| compound | method | remark | distance to the closest W atom at the transition state for the easiest surface hop [Å] | h_TS of the easiest hop (zero at the clean surface's outermost atom) [Å] | Bader partial charge at the lowest-barrier hop's transition state [e] | absolute Hirshfeld spin moment of the adatom at the saddle point of the easiest hop [μ_B] |
|---|---|---|---|---|---|---|
| single adsorbed W atom on W(110) surface-alloyed with Sn to 25% of the top layer | r2SCAN+rVV10 | the added element's arrangement is assumed | 2.27 | 1.35 | -0.02 | 0.89 |